DFT results

compound; space group; system; lab value; method; remark; formation energy [eV]
rhombohedral SnCdSeTe; R3m; neutral antisite tin on the selenium sublattice (Sn_Se), vs. pure elements, 28 atoms/cell; -; revPBE; doubtful: it includes the strain energy of another functional's geometry; 1.3
millerite (NiS); R3m; neutral Ni-on-S antisite, 30-atom cell, Ni-rich; -; r²SCAN; doubtful: it includes the strain energy of another functional's geometry; 1.5
monoclinic ordered In₀.₂Ga₀.₆Al₀.₂Sb; Cm; neutral antimony vacancy (V_Sb) (next to 4 Ga), vs. pure elements, 30 atoms/cell; -; PET-OMat-S (machine-learned potential); -; 2.4
monoclinic Hg₂ZnTeS₂; Cm; neutral zinc self-interstitial (Znᵢ), vs. pure elements, 30 atoms/cell; -; r²SCAN; -; 1.1
silicon (Si); -; neutral silicon vacancy (V_Si), vs. pure elements, 54 atoms/cell; Si (Fd-3m): vacancy formation energy 3.6 eV (error 0.2 eV); PBEsol; doubtful; 3.0
tetragonal ordered Hf₀.₂₅Zr₀.₅Ti₀.₂₅O₂; P4̄2m; neutral titanium self-interstitial (Tiᵢ), vs. pure elements, 24 atoms/cell; -; PBEsol; -; 1.2
Bi2Sb2Se3Te3; Cm; neutral Te interstitial, 30-atom cell, from the pure elements; -; PET-OMat-S+D3(BJ) (machine-learned potential); -; 2.0
trigonal HfSnSSe₃; P3m1; neutral selenium vacancy (V_Se) (site 3 of 3), vs. pure elements, 24 atoms/cell; -; PBE; doubtful: it includes the strain energy of another functional's geometry; 3.5
tetragonal Ba₂ZrSnO₆; P4/mmm; neutral oxygen vacancy (V_O) (next to 2 Sn), vs. pure elements, 30 atoms/cell; -; SevenNet-0 (machine-learned potential); -; 4.3
C15 SrPt₂; -; neutral strontium vacancy (V_Sr), Pt-rich limit, 24-atom supercell; -; optB88-vdW; doubtful: it includes the strain energy of another functional's geometry; -0.2
MgHfB4; Pmmm; neutral Mg-on-Hf antisite, 24-atom cell, from the pure elements; -; PW91; doubtful: it includes the strain energy of another functional's geometry; 2.3
tetragonal WTaO₄; P4̄2₁m; neutral tantalum vacancy (V_Ta), vs. pure elements, 24 atoms/cell; -; optB88-vdW; doubtful: it includes the strain energy of another functional's geometry; 3.2
hexagonal MgY₂Te₄; P6̄m2; neutral yttrium vacancy (V_Y), vs. pure elements, 28 atoms/cell; -; PBEsol; doubtful: it includes the strain energy of another functional's geometry; 5.0
Hf3ZrO8; P1; neutral H interstitial, 36-atom cell, from the pure elements; -; PBEsol; -; 2.1
MgZnAl4O8; F-43m; neutral O interstitial, 28-atom cell, from the pure elements; -; SevenNet-l3i5 (machine-learned potential); -; 2.8
rhombohedral Ca3SiO5; R3m; neutral O vacancy (site 2 of 9), 27-atom cell, from the pure elements; -; PBE+rVV10L; doubtful: it includes the strain energy of another functional's geometry; 5.7
orthorhombic K₃TaNb₂O₉; Amm2; neutral potassium vacancy (V_K) (site 2 of 2), vs. pure elements, 30 atoms/cell; -; PBEsol; -; 4.5
δ-AuSn; P6₃/mmc; neutral gold vacancy (V_Au), Au-rich limit, 32-atom supercell; -; r2SCAN+rVV10; doubtful: it includes the strain energy of another functional's geometry; 0.9
SrGe2; P-3m1; neutral Ge vacancy, 27-atom cell, Ge-rich; -; RPBE+D3; doubtful: it includes the strain energy of another functional's geometry; 1.2
orthorhombic SrSnS₃; Pnma; neutral tin vacancy (V_Sn), vs. pure elements, 40 atoms/cell; -; PBEsol; -; 3.5
hcp copper; P6₃/mmc; neutral interstitial hydrogen atom (Hᵢ), vs. pure elements, 36 atoms/cell; -; rSCAN; doubtful: it includes the strain energy of another functional's geometry; 0.3
ScAlN2; R3m; neutral Sc vacancy, 28-atom cell, from the pure elements; -; PBE; -; 9.0
Na2BiNbO6; R3; neutral O vacancy (site 1 of 2), 30-atom cell, from the pure elements; -; LAK; doubtful: it includes the strain energy of another functional's geometry; 0.7
hexagonal ordered Mo₀.₅W₀.₅Se₂; P6̄m2; neutral selenium vacancy (V_Se) (next to 3 Mo), vs. pure elements, 24 atoms/cell; -; PBE+D3(BJ); -; 3.2